Simulation summary

Within RPBE//r2SCAN+rVV10, the reaction Ga(CF3COO)* + 2 F* → Ga vacancy + GaF2(CF3COO)(g) at a top Ga atom (originally bonded to 5 F) on GaF$_3$(01$\bar{1}$2) slab at its fivefold-coordinated site (A = 2.01 nm² per surface cell) (remark: not checked against measurements) is found to have a desorption energy of the etch product of 2.43 eV.
the reaction Ru(EtCp)2* → Ru(cyclo[C(CHCH3)CHCHCHCH])(EtCp)* + H* on Al-terminated RuAl(100) precovered with 2.5 CH3 per nm² (lateral cell area: 1.61 nm²) was studied in r2SCAN+rVV10//rev-vdW-DF2 (remark: the same calculation in rev-vdW-DF2 missed its lab check on clean surfaces' barriers; any barrier to entering the layer is left out), where its energy of the transition state relative to the gas-phase reactant equals 0.22 eV.
Within r2SCAN with HSE06 band edges, Cd on Mg's site in MgAl2O4 spinel [Fd-3m] is found to have a highest stable charge of 1 e and a lowest stable charge of 0.00 e.
the reaction Ir(hfac)(CO)2(g) + 5/2 H2(g) → Ir(s) + 2 CF3CHO(g) + 2 CO(g) + CH4(g) (hfac: hexafluoroacetylacetonate) was studied in RPBE//rev-vdW-DF2 (remark: this method missed its lab check, putting depositions too far uphill), where its electronic reaction energy equals 0.49 eV, its reaction free energy with each gas at 1 bar (200 °C) equals -0.94 eV, its reaction free energy with each gas at 1 bar (300 °C) equals -1.27 eV and its reaction free energy with each gas at 1 bar (400 °C) equals -1.59 eV.